Compound	Symmetry	Case	Method	Remark	Result	observed
I4 K2 Pt1	#123	-	DFT-PBEsol	-	formation enthalpy -1.05 eV atom⁻¹	-
pyrochlore-type La2Zr2O7	-	Eu-for-La substitution (Eu(La)), site fraction 1/8	DFT-HSE06	-	energy of substitution 1.65 eV	-
Ga1 Pd1 Y2(110) surface	#225	film thickness 9.9 Å	r²SCAN+D3(BJ)-ATM	-	average DOS within approximately ±0.2 eV of the Fermi level 0.476 states/eV per atom	-
Ag2 Ga1 Sn1 Sr1	#107	In-for-Ag substitution (In(Ag)), site fraction 1/10	DFT-r2SCAN	-	cell length a 4.641 Å; lattice constant c 11.10 Å; average distance from the dopant site to its 4 nearest neighbors 2.824 Å; relative change in volume per atom 1.084 %	-
Cu2 La1 Mg1 Si2	#12	Au-for-Cu substitution (Au(Cu)), site fraction 1/8	HSEsol	-	average DOS within approximately ±0.4 eV of the Fermi level 0.294 states/eV per atom	-
Mo7 Ta1	#166	-	DFT-PBEsol	-	elastic stiffness coefficient c33 419.1 GPa; elastic stiffness coefficient c44 143.4 GPa; Poisson's ratio from the Hill-averaged bulk and shear moduli 0.299; longitudinal wave velocity of the polycrystalline aggregate 6.231 km s⁻¹; aggregate shear-wave velocity VS 3.336 km s⁻¹; θD^el 444.2 K	-
Pt3 Sb2 Zn1	#63	-	r²SCAN+rVV10+SOC	-	V/N 19.1 A^3/atom	-
Ni1 Sb4 Sn1 Zr10	#5	neutral Zr vacancy (V(Zr)) (15-fold site), pure-element reservoirs, 32-atom supercell	r²SCAN-L	doubtful: it includes the strain energy of another functional's geometry	E_form 2.02 eV	-
zinc-blende GaAs	F-43m	Ta substituting for Ga, 1 in 16	DFT-HSE06	doubtful	calculated maximum gap around the Fermi energy 0.878 eV	undoped GaAs (cubic, F-43m): band gap 1.42 eV (direct)
Ca2 Ge1 Si3 Zn4	#21	Ga-for-Si substitution (Ga(Si)) (5-fold site), site fraction 1/9	DFT-r2SCAN	-	cell length a 5.897 Å; lattice parameter b 5.905 Å; lattice constant c 10.52 Å; average distance from the dopant site to its 5 nearest neighbors 2.515 Å; relative change in volume per atom 0.234 %	-
Au3 Ba2 Ge1 Sn4	#115	neutral Au vacancy (V(Au)) (4-fold site), pure-element reservoirs, 30-atom supercell	SCAN+rVV10	doubtful: it includes the strain energy of another functional's geometry	E_form 1.32 eV	-
F4 Ir1 O2 Rb2(110) surface	#12	film thickness 10.3 Å	DFT (LDA)	-	WF 4.05 eV	-
Ag1 Al7 La2	#115	neutral Al vacancy (V(Al)) (site 3 of 5), pure-element reservoirs, 40-atom supercell	AM05	doubtful: it includes the strain energy of another functional's geometry	E_form 0.91 eV	-
Cr2Rh3Pt4	C2/m	(001) surface, 7.6 Å film	DFT-r2SCAN	not the ground state; doubtful	average DOS within approximately ±0.2 eV of the Fermi level 1.173 states/eV per atom; spin polarization near the Fermi level 44.87 %; largest atomic spin magnetic moment 3.220 μB	-
MgCu2SiTeS3	Pmn21	-	DFT-PBEsol	-	V/N 20.2 A^3/atom	-
Cr3Si-type Mo3Si	-	Zn-for-Mo substitution (Zn(Mo)), site fraction 1/24	PET-OMat-S (machine-learned potential)	-	energy of substitution 1.80 eV	-
ordered AlP0.5As0.5	#21	-	Hartree-Fock	-	calculated maximum gap around the Fermi energy 7.585 eV; calculated energy gap between occupied and unoccupied states 7.585 eV	-
F6 Mg1 Pb1	#148	Bi-for-Pb substitution (Bi(Pb)), site fraction 1/4	r²SCAN+rVV10	-	calculated maximum gap around the Fermi energy 4.156 eV; calculated energy gap between occupied and unoccupied states 0.528 eV	-
N2 O1 Ta1 Y1	#26	-	HSE12+SOC	-	hole effective mass (harmonic mean over directions) 0.859 m₀; Voigt–Reuss–Hill shear modulus 76.17 GPa; Hill Young's modulus EH 201.2 GPa; maximum zone-centre vibrational frequency of the computational cell 917.0 cm-1; Poisson's ratio from the Hill-averaged bulk and shear moduli 0.321; longitudinal wave velocity of the polycrystalline aggregate 5.976 km s⁻¹	-
Ti2TaFe	P4/mmm	-	DFT-r2SCAN	-	formation enthalpy -0.06 eV atom⁻¹	-
Co4 Ge4 Sn2 Y1	#121	-	BEEF-vdW	doubtful: it includes the strain energy of another functional's geometry	formation enthalpy -0.27 eV atom⁻¹	-
Al1 Cu1 Ru1	#216	Mo-for-Ru substitution (Mo(Ru)), 25% Mo doping	LAK	doubtful: the moment doesn't fit the electron count, so bands are partly filled on this k-mesh	net magnetic moment of the simulation cell (spin only) 2.386 μB; largest atomic spin magnetic moment 0.987 μB	-
Cu1 Ga1 Y4 Zn2	#166	Mg-for-Zn substitution (Mg(Zn)), site fraction 1/8	PET-OMat-S (machine-learned potential)	-	energy of substitution 0.64 eV	-
Sc3 Si5	#157	neutral Sc self-interstitial (Sc(i)), Sc-rich case, periodic cell with 24 atoms	TM	doubtful: it includes the strain energy of another functional's geometry	E_form 1.50 eV	-